Computed values

Ra2TaMoO6 (Fm-3m) by r2SCAN+U shifted to the HSE06 gap => long-wavelength refractive index 2.32, electronic contribution to the dielectric constant 5.39, refractive index n (λ = 589 nm) 2.46, direct optical absorption onset E_onset at 1 μm⁻¹ 3.08 eV, calculated offset of the absorption onset above the band gap 1.29 eV, direct optical absorption onset E_onset at 10 μm⁻¹ 3.19 eV
ReTe2 (P-1) by r2SCAN+rVV10 shifted to the HSE06 gap => long-wavelength refractive index 3.77, electronic contribution to the dielectric constant 14.2, refractive index n (λ = 589 nm) 4.63, long-wavelength Δn 0.635, birefringence at a wavelength of 589 nm 1.372, direct optical absorption onset E_onset at 1 μm⁻¹ 1.30 eV
K3IrF6 (No. 14) by r2SCAN shifted to the HSE06 gap => long-wavelength refractive index 1.49, electronic contribution to the dielectric constant 2.21, refractive index n (λ = 589 nm) 1.50, long-wavelength Δn 0.005, birefringence at a wavelength of 589 nm 0.005, Abbe number 78
Cs3Ca2CuCl9 (No. 12) by r2SCAN+rVV10 shifted to the HSE06 gap => long-wavelength refractive index 1.70, electronic contribution to the dielectric constant 2.87, refractive index n (λ = 589 nm) 1.73, long-wavelength Δn 0.026, birefringence at a wavelength of 589 nm 0.032, direct optical absorption onset E_onset at 1 μm⁻¹ 2.75 eV
rutile-type ZrO2 (No. 136) by r2SCAN shifted to the HSE06 gap => long-wavelength refractive index 2.06, electronic contribution to the dielectric constant 4.25, refractive index n (λ = 589 nm) 2.11, long-wavelength Δn 0.112, birefringence at a wavelength of 589 nm 0.117, Abbe number 36; vs lab value: ZrO2 (phase not stated): refractive index 2.19 (average index), electronic permittivity 4.8 (refractive index squared), size of the birefringence 0.07
LiSrAcS3 (No. 11) by r2SCAN+rVV10 shifted to the HSE06 gap => long-wavelength refractive index 2.16, electronic contribution to the dielectric constant 4.66, refractive index n (λ = 589 nm) 2.25, long-wavelength Δn 0.053, birefringence at a wavelength of 589 nm 0.059, Abbe number 17
ZrVI6 (No. 162) by r2SCAN+U+rVV10 shifted to the HSE06 gap => long-wavelength refractive index 2.36, electronic contribution to the dielectric constant 5.57, refractive index n (λ = 589 nm) 2.86, long-wavelength Δn 0.254, birefringence at a wavelength of 589 nm 0.961, direct optical absorption onset E_onset at 1 μm⁻¹ 2.21 eV
BaAg2SiTe2S2 (No. 5) by r2SCAN+rVV10 shifted to the HSE06 gap => long-wavelength refractive index 2.65, electronic contribution to the dielectric constant 7.02, refractive index n (λ = 589 nm) 2.92, long-wavelength Δn 0.217, birefringence at a wavelength of 589 nm 0.333, direct optical absorption onset E_onset at 1 μm⁻¹ 2.30 eV
CdZn3O4 (No. 31) by r2SCAN shifted to the HSE06 gap => long-wavelength refractive index 2.04, electronic contribution to the dielectric constant 4.15, refractive index n (λ = 589 nm) 2.38, long-wavelength Δn 0.006, birefringence at a wavelength of 589 nm 0.042, direct optical absorption onset E_onset at 1 μm⁻¹ 2.00 eV
Ta3SBr7 (Cm) by r2SCAN+rVV10 shifted to the HSE06 gap => long-wavelength refractive index 2.59, electronic contribution to the dielectric constant 6.68, refractive index n (λ = 589 nm) 2.21, long-wavelength Δn 0.382, birefringence at a wavelength of 589 nm 0.286, direct optical absorption onset E_onset at 1 μm⁻¹ 1.61 eV
ZnMnIn2O6 (No. 146) by r2SCAN+U shifted to the HSE06 gap => long-wavelength refractive index 2.24, electronic contribution to the dielectric constant 5.00, refractive index n (λ = 589 nm) 2.34, long-wavelength Δn 0.038, birefringence at a wavelength of 589 nm 0.038, Abbe number 14
Ga2PoSe2 (I41md) by r2SCAN shifted to the HSE06 gap with spin–orbit coupling => long-wavelength refractive index 2.76, electronic contribution to the dielectric constant 7.64, refractive index n (λ = 589 nm) 3.28, long-wavelength Δn 0.023, birefringence at a wavelength of 589 nm 0.160, direct optical absorption onset E_onset at 1 μm⁻¹ 1.89 eV